DFT results

We ran r2SCAN with HSE06's opening on amorphous SiO2/largely crystalline HfO2 with an oxide layer of 75% Ge and 25% Zr (remark: a learned potential made the glass) and found that its calculated slab band gap is 4.859 eV.